First-principles data

DD-PBE0 on HSE06 geometries gives S substituting for N next to Mn substituting for Ga in α-GaN (charge +1, spin 2, about Cs symmetry, nucleus: Ga with 4 N at 1.93 to 1.96 Å, 3.28 Å from the atom with the most spin, mean of 2 alike) (remark: the isotropic part lacks core polarization) an isotropic hf interaction constant a of ⁶⁹Ga of 18.0 MHz and an axial hyperfine coupling constant b of ⁶⁹Ga (with A∥ = a + 2b) of 1.15 MHz.
HSE06 hybrid DFT predicts that Os substituting for Ga in β-Ga2O3 in C2/m, #12 (charge +2, spin 3/2, on the Ga site with 6 O at a mean 2.00 Å, about Cs symmetry, nucleus: Ga with 6 O at 1.90 to 2.19 Å, 3.14 Å from the atom with the most spin, mean of 2 alike) (remark: the isotropic part lacks core polarization) has an isotropic hf interaction constant a of ⁶⁹Ga of 28.9 MHz and an axial hyperfine coupling constant b of ⁶⁹Ga (with A∥ = a + 2b) of 1.65 MHz.